First-principles data

## zirconium nickel tin antimonide Zr₂Ni₂SnSb in P4̄m2, (101) surface plane
r2SCAN results
remark: on the Zr side of (101), nearest to Ni and Zr
r2SCAN energy of CH₄ fragments coadsorbed on neighboring sites: -1.02 eV

## LaHfN2 in R-3m, (0001) surface
r2SCAN results
r2SCAN energy of CH₄ fragments coadsorbed on neighboring sites: -0.12 eV

## ThCu₂Sn intermetallic in P6₃/mmc, (101̄2) surface plane
r2SCAN results
remark: on (10−12), nearest to Cu and Th
r2SCAN energy of CH₄ fragments coadsorbed on neighboring sites: -0.48 eV

## lanthanum nickel antimonide LaNi₂Sb₂ in P4/nmm, (100) surface plane
r2SCAN results
remark: on (100), C next to Ni, H to La and Ni
r2SCAN energy of CH₄ fragments coadsorbed on neighboring sites: 0.57 eV

## LuRhIn intermetallic in Pnma, (210) surface plane
r2SCAN results
r2SCAN energy of CH₄ fragments coadsorbed on neighboring sites: 0.01 eV
CH₄ adsorption energy ΔE_ads in the molecular state from r2SCAN: -0.22 eV